First-principles data

r²SCAN predicts that tetragonal HfVSn4 (I4/mcm) has an average QTAIM charge of Hf of 1.17 e, an average QTAIM charge of V of 0.61 e and an average QTAIM charge of Sn of -0.45 e.

r²SCAN predicts that tetragonal Sc2FeRu4RhB2 (P4/mbm) has an occupation n_4d per Rh atom of 8.2, a rhodium 4d band centre (filled states only, Fermi level at zero) of -3.36 eV, an occupation n_2p per B atom of 2.4 and a boron 2p band centre (filled states only, Fermi level at zero) of -4.06 eV.